Computed values

Within HSE06-D3//r2SCAN+rVV10, AlMe2Cl adsorbed on bare In0.5Ga0.5As(110) (coverage 0.69 per nm², intact) (remark: the same calculation in r2SCAN+rVV10 missed its lab check; the alloy is an ordered stand-in) is found to have a binding energy relative to ½ (Me2AlCl)2 in the gas phase (negative = more stable than the free molecule) of -1.18 eV.
Within r2SCAN on HSE06 geometries, the Cl_C-V_Si complex in 4H-carborundum (4H polytype, charge 0, spin 1/2, on the hexagonal site of C and the quasi-cubic site of Si, about C1 symmetry, nucleus: Cl with 3 Si at 2.26 to 2.28 Å, part of the defect, 3.02 Å from the atom with the most spin) is found to have a C_Q(³⁵Cl) of 16.2 MHz and an integrated spin magnetization in the atom's Voronoi volume of 0.011 electrons.
Within rev-vdW-DF2//r2SCAN+rVV10, a neutral Ge atom on Si's site in (2×1) phase of Cl-covered Si(001) (2.36 nm² cell) (remark: r2SCAN+rVV10 missed its lab check) is found to have an E_seg, 9th → 6th layer (negative if favorable) of 0.00 eV.
Within r2SCAN, 12.5% Ge-substituted polar orthorhombic ZrO2 (Pca21) with layer-by-layer dopant filling of adjacent cation planes normal to a (stress-free, Zr28Ge4O64 cell) (remark: not checked against measurements) is found to have a cell parameter a of 5.260 Å, a cell length b of 5.044 Å and a lattice parameter c of 5.092 Å.